1. dissociation of adsorbed C<sub>2</sub>H<sub>2</sub> into 2 adsorbed CH on Ru(0001) at an O precoverage of 3.9 nm⁻², 1.02 nm² cell: RPBE//rev-vdW-DF2 (remark: any barrier to entering the layer is left out) energy of the transition state relative to the gas-phase reactant -0.98 eV
2. dissociation of adsorbed O<sub>2</sub> into 2 O adatoms on Ir(111) with CH<sub>2</sub>CHCH<sub>2</sub> preadsorbed at 1.9 nm⁻², 1.03 nm² cell: r2SCAN+rVV10//rev-vdW-DF2 (remark: the same calculation in rev-vdW-DF2 missed its lab check on clean surfaces' barriers; any barrier to entering the layer is left out) energy of the transition state relative to the gas-phase reactant -1.54 eV